First-principles data

At the r2SCAN level, ZnH2C4O6 (C2) (element: C) shows an average C 1s screening shift of 1.99 eV.